First-principles data

Task: estimate the LDA result for trigonal Ca2CdI6 (space group P-31m, #162).
Answer: static ε_r 7.7

Task: estimate the GGA-PBEsol result for orthorhombic CsAlSeS (space group Ama2, #40).
Answer: static ε_r 7.5